DFT results

Formula; Symmetry; System; Theory; Remark; Result
Mg2CrAl3S8; R-3m, #166; -; TPSS; -; highest spin magnetic moment among all atomic sites 2.895 μ_B
BaZn2Bi2; I4/mmm; neutral Ba vacancy, 25-atom cell; r²SCAN; -; D(E) averaged from about 0.4 eV below to about 0.4 eV above EF 0.290 states/eV per atom
CdCN2; R-3m; Ti substituting for Cd, 1 in 16; HSE06; -; substitutional energy -2.20 eV
YZrCu4Si4; P4/mmm, #123; Fe_Cu, 12.5% Fe; HSE06; doubtful; net spin magnetisation per cell 2.05 μ_B
TiCr2; -; (10-10) film, about 8 Å thick; GGA-PBEsol; -; D(E) averaged from about 0.2 eV below to about 0.2 eV above EF 1.146 states/eV per atom
langasite Ba3Fe3Si2TaO14; -; Vac_Si^0, 46-atom cell, from the pure elements; HSE06; "not the ground state; doubtful: it includes the strain energy of another functional's geometry"; energy of formation 12.53 eV
Ta5Mn4Fe; P4/mmm, #123; -; r²SCAN; -; ΔEf -0.12 eV per atom
LuScO3; Pnma, #62; (100) slab, 5.6 Å film; r²SCAN; -; γ_surf 1.53 J m-2